DFT results

amorphous In-Zn mixed oxide with a molar In-to-Zn ratio of 2:1, O atom (bonded to 2 In and 1 Zn; 3.04 Å from the defect) at an O vacancy (charge +2; the missing O was bonded to 3 In; nearest metals In at 2.3 Å, In at 2.3 Å, In at 2.4 Å, Zn at 3.1 Å and In at 3.6 Å) by HSE06 on r²SCAN geometries (remark: such values missed their lab check; a learned potential made the glass) => NQCC C_Q for ¹⁷O 4.47 MHz